DFT results

gallium nitride, nickel dopant on a gallium site (Ni(Ga)), charge 0, spin 3/2, about C3v symmetry, nucleus: Ga with 4 N at 1.94 to 1.96 Å, 3.17 Å from the atom with the most spin, mean of 3 alike, the lower in isotropic coupling's size of 2 such; DD-PBE0 on HSE06 geometries (remark: the isotropic part lacks core polarization); ⁶⁹Ga isotropic hyperfine coupling -2.44 MHz; ⁶⁹Ga anisotropic hyperfine parameter b (A∥ = a + 2b) 0.92 MHz
β-Ga2O3 (space group C2/m), Ni on Ga's site, charge 0, spin 1/2, on the Ga site with 6 O at a mean 2.00 Å, about C1 symmetry, nucleus: Ga with 6 O at 1.90 to 2.12 Å, 3.04 Å from the atom with the most spin; DD-PBE0 on HSE06 geometries (remark: the isotropic part lacks core polarization); ⁶⁹Ga isotropic hyperfine coupling -12.8 MHz; ⁶⁹Ga anisotropic hyperfine parameter b (A∥ = a + 2b) -0.58 MHz
zinc-blende GaP (space group F-43m), vacancy of Ga, charge -1, spin 1, about C3v symmetry, nucleus: Ga with 4 P at 2.36 to 2.39 Å, 2.36 Å from the atom with the most spin, mean of 6 alike; DD-PBE0 on HSE06 geometries (remark: the isotropic part lacks core polarization); ⁶⁹Ga isotropic hyperfine coupling -7.97 MHz; ⁶⁹Ga anisotropic hyperfine parameter b (A∥ = a + 2b) 2.85 MHz
monoclinic IGZO (space group P2/m), defect pair of gallium on the zinc site and an oxygen self-interstitial (Ga(Zn)–O(i)), Ga and Zn ordered in rows, charge 0, spin 1/2, about C1 symmetry, nucleus: Ga with 5 O at 1.88 to 1.92 Å, part of the defect, 1.88 Å from the atom with the most spin; DD-PBE0 on HSE06 geometries (remark: this charge is never the stable one; the isotropic part lacks core polarization); ⁶⁹Ga isotropic hyperfine coupling -106 MHz; ⁶⁹Ga anisotropic hyperfine parameter b (A∥ = a + 2b) 2.34 MHz
gallium arsenide, defect pair of the arsenic vacancy and a hydrogen interstitial (V(As)–H(i)), charge +1, spin 1/2, about Cs symmetry, nucleus: Ga with 4 As at 2.45 to 2.47 Å, 4.09 Å from the atom with the most spin, mean of 2 alike; HSE06 (remark: this charge is never the stable one; the isotropic part lacks core polarization); ⁶⁹Ga isotropic hyperfine coupling 92.9 MHz; ⁶⁹Ga anisotropic hyperfine parameter b (A∥ = a + 2b) 4.60 MHz